Compound	Symmetry	Theory	Result
Te2Se	R3m	GW (G0W0@r²SCAN)	calculated smallest direct gap 0.90 eV; quasiparticle renormalization factor Z at the VBM 0.74; QP weight at the CBM 0.77; calculated band gap in the presence of spin-orbit coupling 0.44 eV; calculated direct gap Eg,dir with spin-orbit coupling included 0.55 eV
rubidium potassium manganese chloride Rb3KMn2Cl8	P-3m1	HSE06	calculated smallest direct gap 5.23 eV